Calculated properties

an isolated neutral Si–Re atom pair (vs. E_cm, classical scattering on the repulsive part of V(r), lowest state found) was studied in scalar-relativistic r²SCAN (remark: not checked against measurements), where its momentum-transport cross section for collisions at 100 eV equals 3.92 Å², its momentum-transport cross section for collisions at 300 eV equals 2.42 Å², its momentum-transport cross section for collisions at 1000 eV equals 1.26 Å² and its momentum-transport cross section for collisions at 3000 eV equals 0.643 Å².